## reaction Zr(N(CH3)2)4* → Zr(CH3NCH2)(N(CH3)2)3* + H* on Al-terminated D023-ZrAl3(110)
rev-vdW-DF2 results
remark: this method missed its lab check; the barrier may be too low, as DFT didn't follow the whole path
activation barrier from the adsorbed reactant: 0.78 eV
energy of the transition state relative to the gas-phase reactant: -1.78 eV

## SiHI3(a) → SiI3(a) + H(a) on CoSi2(110)-Co/Si
optB88-vdW//rev-vdW-DF2 results
remark: the same calculation in rev-vdW-DF2 missed its lab check; it probably has a faster way to split; the saddle is mainly another motion than the bond's breaking
activation barrier from the adsorbed reactant: 0.23 eV
energy of the transition state relative to the gas-phase reactant: -0.92 eV

## dissociation of adsorbed H2 into 2 adsorbed H atoms on Ir(211) at an O precoverage of 9.1 nm⁻², periodic surface cell of 1.09 square nanometres
r2SCAN+rVV10//rev-vdW-DF2 results
remark: the same calculation in rev-vdW-DF2 missed its lab check on clean surfaces' barriers; a pose with a barely broken bond is lower; an adsorbed state may be short-lived; the layer has a lower arrangement that the search missed; the search may have missed a lower arrangement of the layer; the saddle is mainly another motion than the bond's breaking; the top lies below the separated reactants or products
activation barrier from the adsorbed reactant: -0.06 eV

## the reaction RuO(OH)* → RuO* + OH* on Al/Ru-terminated RuAl(110)
RPBE//rev-vdW-DF2 results
activation barrier from the adsorbed reactant: 0.61 eV